Zr on Y's site in cubic Y2O3 (Ia-3) (on the Y site with 6 O neighbours at a mean 2.28 Å, net spin 1 μB at charge 0 and 0 μB at charge -1, in a metastable form at charge 0) was studied in HISS (remark: such values missed their lab check), where its vertical excitation energy from the defect level to the CBM, initial charge state -1 equals 1.66 eV.
Within r2SCAN meta-GGA, NiSi2(111) (Si-terminated)/WC-type TaN(0001) (Ta-terminated) CSL interface with Cl in place of Ni (solute occupying an Ni site 0.6 Å from the interface plane, one per 0.88 nm², surface cells matched 7:12, rotated by 10.9°, TaN strained -1% and -1%) (remark: not checked against measurements; an idealized interface, with no sites tried inside the TaN; the solute relaxes over 1 Å off that site) is found to have an energy of the segregated solute minus that of the solute on a substitutional site in bulk NiSi2 of -1.64 eV.
Ni substituting for B (NiB) in c-boron nitride (net magnetization 2 μB (q = +1), 3 μB (q = 0)) was studied in HSE06 hybrid DFT (remark: such energies were too low in their lab check), where its vertical transition energy for radiative electron capture, initial charge state +1 equals 5.25 eV and its E_opt (vertical), hole photoionization to the valence band from charge +1 equals 0.54 eV.
A surface Ir atom (bonded to 9 Ir, and to Nb of the adsorbate; level with the adsorbate-free surface's top heavy atom) beside intact adsorbed NbCl5 on bare Ir(111) slab (at a coverage of 0.98/nm²) was studied in RPBE ΔSCF on r²SCAN+rVV10 geometries (remark: its lab check passed, but had no case like this), where its binding energy of the Ir 4f7/2 photoemission line (zero at the Fermi level, calibrated using one measured line) equals 60.52 eV and its iridium 4f7/2 core-electron binding energy shift (ΔCEBE) from the same level in the substrate equals -0.29 eV.
Within r²SCAN+rVV10, the reaction O-H* + Sn(iPr)(NMe2)3 → O-Sn(iPr)(NMe2)2* + HNMe2 (first ligand exchange) on α-cristobalite SiO2(101) surface with 4.9 single silanol groups/nm² (periodic cell with a 1.63 nm² cross section) is found to have a calculated E_gap (thin slab, incl. surface states, before reaction) of 6.71 eV.
Within r2SCAN meta-GGA, interstitial O (O_i) in molybdenum mononitride (No. 62) (lowest-energy site, O kicks out N and occupies its site, O coordinated by 6 Mo and 4 N, host N displaced off-lattice) (remark: rough, from a coarse k-mesh) is found to have an Ω_rel of 11.3 Å3.
an isolated Pd adatom at a close-packed step edge of Au(100) was studied in transition-state theory on PBEsol with r²SCAN+rVV10's prefactor (remark: the same calculation in r2SCAN+rVV10 missed its lab check on barriers; the prefactor is assumed, and may be tenfold off), where its frequency per pathway of exchange descent at the step edge at 25 °C equals 800 s⁻¹, its frequency per pathway of exchange descent at the step edge at 100 °C equals 68000 s⁻¹, its frequency per pathway of exchange descent at the step edge at 250 °C equals 1.1e+07 s⁻¹ and its frequency per pathway of exchange descent at the step edge at 400 °C equals 1.7e+08 s⁻¹.
Within r²SCAN+rVV10//rev-vdW-DF2, the reaction Hf(NH3)CpCl* → Hf(NH3)(Cp)* + Cl* on Hf/N-terminated HfN(100) (remark: this method puts whole depositions too far uphill) is found to have a reaction energy for separately adsorbed reactants and products of 0.33 eV.
Within LAK on r²SCAN geometries, an O atom (of a hydroxyl; neighbours Ga at 2.09 Å (which has 4 O), In at 2.40 Å (6 O), In at 2.40 Å (6 O); H at 0.973 Å; 0.97 Å from the defect) at interstitial H (charge -1; as a hydroxyl; nearest metals Ga at 2.6 Å, In at 2.6 Å, In at 2.6 Å, Ga at 3.1 Å and In at 3.2 Å) in amorphous In-Ga oxide (In:Ga = 1:1) (remark: such values missed their lab check; a learned potential made the glass; it may ionize in a larger cell; metals trap two of the electrons, and in HSE06 such forms are almost never as stable as charge +1; includes a lasting rearrangement of the glass) is found to have a ¹⁷O C_Q of -6.51 MHz and an electric-field-gradient (EFG) asymmetry η of 0.13.
A Zn atom (bonded to 4 O; 3.84 Å from the defect) at an O vacancy holding two H (charge +2; as one H on metal and a hydroxyl; the missing O was bonded to 3 In and 1 Zn; nearest metals In at 2.2 Å, In at 2.4 Å, Zn at 2.5 Å, In at 3.1 Å and In at 3.2 Å) in amorphous In-Ga-Zn-O (In:Ga:Zn = 1:3:6) was studied in LAK on r²SCAN geometries (remark: such values missed their lab check; a learned potential made the glass), where its ⁶⁷Zn quadrupolar coupling constant C_Q equals 20.8 MHz.
Within HSE06 hybrid DFT, V_O defect in the interface region of a-HfO2 on a-Al2O3 (3-coordinated site (all Al) in a-Al2O3, 5.0 Å away from interface 1, EF at the top of the a-HfO2 valence band, μ set by molecular O2) (remark: one site in one model; includes a wider rearrangement of the stack; a lower state of another sort isn't counted; not converged with the cell's size; an unsure charge correction; a lower structure may be missing; not checked against measurements) is found to have a defect formation energy E_f for q = +2 of -0.36 eV.
Sn on Ga's site next to a vacancy of Ga in zinc-blende GaAs (F-43m) (charge 0, spin 1, about Cs symmetry) was studied in PBEsol on HSE06 geometries (remark: probably depends on the cell's size), where its net spin magnetization summed over all As sites equals 1.66 electrons, its net spin magnetization summed over all Ga sites equals 0.34 electrons and its net spin magnetization summed over all Sn sites equals 0.01 electrons.
Within PBE0-D3(BJ)/SMD//B3LYP-D4 with no outer waters, the aqueous conversion of [Cu(C10H13N2O8)(H2O)]²⁻ (distorted tetrahedral, singlet, ligand bound by 1 amine N and 2 carboxyl O, protonated at amine N) to [Cu(C10H13N2O8)]²⁻ (tetrahedral, singlet, ligand bound by 1 amine N and 3 carboxyl O, protonated at amine N) (balanced by liquid water; ligand, in any protonation state: ethylenediaminetetraacetate) (remark: not checked against measurements) is found to have a ΔG° at 25 °C of -1.5 kJ mol⁻¹.
Within HISS, interstitial H near the interface of HfO2 on Ge(001) (5.3 Å into the Ge from interface 2, the lower (001) face of Ge against HfO2, bonded to 2 Ge at charge +1, bonded to 1 Ge at charge -1, Fermi level at the VBM of Ge, against H2 molecules) (remark: one site in one model; its depth differs with its charge; not checked against measurements) is found to have a defect formation energy E_f for q = +1 of 0.86 eV.
polar Pca2₁ ZrO2 with cation-site fractions of 12.5% La and 6.25% Mo (unstressed, one Zr26La4Mo2O64 SQS, +P to −P along the lowest unconstrained path located, 32 f.u. switched) was studied in HSE06 on r²SCAN+rVV10 geometries, where its calculated VBM–CBM gap (at the transition state) equals 3.23 eV.
A Zn atom (bonded to 5 O; 3.95 Å from the defect) at interstitial H (charge -1; as a hydroxyl; nearest metals Zn at 2.5 Å, Zn at 2.7 Å, In at 2.8 Å, In at 2.8 Å and In at 2.9 Å) in amorphous InZnO_x (In/Zn = 5/1) was studied in r2SCAN meta-GGA (remark: such values missed their lab check; a learned potential made the glass; it may ionize in a larger cell; metals trap two of the electrons, and in HSE06 such forms are almost never as stable as charge +1), where its ⁶⁷Zn quadrupolar coupling constant C_Q equals 11.3 MHz and its electric-field-gradient (EFG) asymmetry η equals 0.75.
Within r2SCAN meta-GGA, an excess nitrogen atom in a-Ru37Ta37N26 (in one cell, at the highest saddle of the easiest endless path, with nearby atoms Ta 2.00, Ru 2.08, Ru 2.08, Ta 2.32, Ta 2.35 Å away, without zero-point energy) (remark: not checked against measurements; exchange with the host's own atoms wasn't searched, and may be easier; for H in metallic glasses such barriers are mostly above the measured ones; a learned potential made the glass) is found to have a permeation activation energy EP per atom with respect to N2 gas of 0.96 eV and a diffusion barrier of 2.41 eV.
Within r2SCAN meta-GGA, an O atom (bonded to 1 In, 1 Ga and 1 Zn; 3.78 Å from the defect) at interstitial H (charge -1; as H on metal; nearest metals In at 1.8 Å, Ga at 2.5 Å, Zn at 2.7 Å, In at 3.0 Å and Ga at 3.1 Å) in amorphous In-Ga-Zn oxide (In:Ga:Zn = 3:2:1) (remark: such values missed their lab check; a learned potential made the glass; usually not the lowest form at this charge; the sign means little, as η is near 1) is found to have a ¹⁷O C_Q of 5.22 MHz and an electric-field-gradient (EFG) asymmetry η of 0.94.
C on Si's site near the interface of SiO2 on the polar faces of 4H-SiC (1.3 Å into the amorphous SiO2 from interface 2, the C face, (000-1), of 4H-SiC against SiO2, at a site bonded to 4 O) was studied in HSE06 hybrid DFT (remark: one site in one model; includes a wider rearrangement of the stack; involves a charge that breaks a bond of the interface's own; this method missed its lab check; includes rebonding), where its mass-weighted structural difference between the equilibrium geometries in charge states 0 and -2 equals 14.6 amu^½ Å.
Within r²SCAN+rVV10 on rescaled rev-vdW-DF2 geometries, tin incorporated substitutionally at one lattice site 1.7 Å into ferromagnetic nickel from its (100) surface (remark: the same calculation in rev-vdW-DF2 missed its lab check on pure metals) is found to have a replacement energy of Ni by Sn, with α-Sn as the Sn source and ferromagnetic solid Ni as the Ni reservoir of 0.22 eV and a seg. energy (ref. like site at depth 5.2 Å, negative favors this site) of 0.14 eV.
Within r²SCAN ΔSCF, a Zn atom (with a share of the trapped electrons; neighbours O at 1.93, 2.01 and 2.05 Å; nearest metal Ga at 2.50 Å; 2.74 Å from the defect) at interstitial H (charge -1; as a hydroxyl; nearest metals Zn at 2.4 Å, Zn at 2.4 Å, Zn at 2.6 Å, Zn at 2.7 Å and Zn at 3.2 Å) in amorphous Ga-Zn oxide (Ga:Zn = 1:1) (remark: not checked against measurements; a learned potential made the glass; metals trap two of the electrons; includes a lasting rearrangement of the glass; without the cell's charged background, about 0.2 eV higher per unit of positive charge) is found to have a core-electron binding energy shift ΔCEBE of Zn 2p from the Zn mean in the defect-free film of -0.38 eV.
The band of the wag of CH2 bonded to C and Si (mixed with the rock of CH3 bonded to C; twist of CH2 bonded to C and Si; 2 modes per cell) at the reacting site after the step O-H* + Si(nPr)Cl3 → O-Si(nPr)Cl2* + HCl on hydroxylated α-Al2O3(0001) (15.3 bridging OH/nm²) (lateral cell size 1.4 nm²) was studied in DFT (PBEsol) (remark: such values missed their lab check in r2SCAN+rVV10; the product may have lower forms), where its intensity-weighted band center in the harmonic approximation equals 1163 cm-1.
Within PBEsol on HSE06 geometries, the B-In pair (BGa–InGa) in wurtzite gallium(III) nitride (No. 186) (charge +1, spin 1/2, about C1 symmetry, nucleus: Ga with 4 N at 1.93 to 1.95 Å, 1.93 Å from the atom with the most spin, the lower in isotropic coupling's size of 2 such) is found to have a nuclear quadrupole coupling constant (NQCC) of gallium-69 of 11.0 MHz and a net spin within the atom's Voronoi cell of -0.001 electrons.
Sb-site-doped AlSb (F-43m) with 2.7×10²⁰ Te atoms per cm³ (1.56% of that sublattice) (periodically repeated neutral dopants, r2SCAN+rVV10 lattice constants of the pristine host, site symmetry -43m) was studied in r2SCAN meta-GGA (remark: not checked against measurements), where its mean Te nearest-neighbour bond length equals 2.760 Å, its deviation of the tellurium position from the ideal site equals 0.00 Å and its average nearest-neighbor distance of the replaced atom in the undoped crystal equals 2.667 Å.
CoCp2 adsorbed on bare RuAl(110) (intact molecule, surface coverage 1.00 nm^-2) was studied in r²SCAN+rVV10 (remark: partly dissociated, with a bond stretched by over 18%; at best metastable, as a reacted form is lower in r2SCAN+rVV10), where its shortest C-Al bond length between adsorbate and surface equals 2.31 Å and its largest Co-C bond length change, adsorbed minus free molecule equals 1.818 Å.
An unsupported (111) film with a thickness of 3.01 nm, made of titanium aluminide (No. 123) (slab of 13 atomic layers, T = 300 K, current in the [1-10] direction, Miller indices based on the 4-atom cell) was studied in PBEsol on rescaled r²SCAN geometries (remark: not checked against measurements; functionals differ widely on its moments), where its ballistic conductance per unit width at E − EF = -0.2 eV equals 24.4 G₀/nm, its ballistic conductance per unit width at E − EF = -0.1 eV equals 23.4 G₀/nm, its ballistic conductance per unit width at E − EF = +0.1 eV equals 22.6 G₀/nm and its ballistic conductance per unit width at E − EF = +0.2 eV equals 21.2 G₀/nm.
Within optB88-vdW//rev-vdW-DF2, Cu(CH3C(O)CHC(CH2)O) adsorbed on Al/Cu-terminated η2-CuAl(001) (axes b < c < a) (remark: the same calculation in rev-vdW-DF2 missed its lab check) is found to have an E_form using solid Cu and CH4, H2O and H2 gases as references of 3.02 eV.
Within HSE06 on r²SCAN geometries, 3C-SiC (F-43m) with Se on 3.12% of the C sites (1.5×10²¹ cm⁻³) (periodic array of neutral dopants, at the undoped r2SCAN lattice, no spin-orbit coupling) (remark: not checked against measurements) is found to have an unfolded spectral weight at the Fermi wave vector kF of 60 %, a site-projected band weight on Se (Fermi surface) of 4.3 % and a site-projected band weight at the Fermi surface (replaced atom, before doping) of 0.9 %.
Within LAK on r²SCAN geometries, an O atom (bonded to 1 In and 2 Zn; 3.74 Å from the defect) at an O vacancy with one H 3.6 Å away (charge -1; as H on metal; the missing O was bonded to 1 In, 2 Ga and 1 Zn; the metals nearest to the vacant site are Ga at 1.3 Å, In at 1.7 Å, Zn at 2.7 Å, Ga at 3.1 Å and Zn at 3.3 Å) in amorphous In-Ga-Zn-O (In:Ga:Zn = 2:1:3) (remark: such values missed their lab check; a learned potential made the glass; metals trap two of the electrons, and in HSE06 such forms are almost never as stable as charge +1) is found to have a ¹⁷O C_Q of 4.30 MHz.
The reaction HBr(g) → Br(surface) + 1/2 H2(g) on initially bare Al(100), after adsorbing 9.4 Br per nm² (1.27 nm² cell) was studied in r²SCAN+rVV10 (remark: this method missed its lab check; a rebuilt layer, which a real surface needn't reach), where its avg. reaction energy, zero to current coverage equals -1.46 eV.
An N atom (in FN; bonded to F, and to O of the surface) of reacted NF3 (split into FN (on O) and 2 × F (on Zn)) on pristine wurtzite ZnO(10-10) (at a coverage of 0.75/nm²) was studied in r²SCAN+rVV10 (remark: other products may be lower), where its length of the N–F bond equals 1.43 Å, its N–O bond length to the surface equals 1.18 Å and its perpendicular height above the outermost heavy atom of the adsorbate-free substrate equals 1.4 Å.
An S atom (bonded to H and C, and to Hf of the surface; accepting an H bond from O) of intact adsorbed EtSH on hydroxylated monoclinic HfO2(001) surface (7.6 bridging OH/nm²) (at a coverage of 0.95/nm²) was studied in r²SCAN on r²SCAN+rVV10 geometries, where its S Bader charge (ground state) equals -0.06 e, its QTAIM charge of S in the presence of the core hole, including the hole's charge equals -0.08 e and its Bader electrons gained by the adsorbate upon core-hole creation (overestimates the charge transfer) equals 0.17.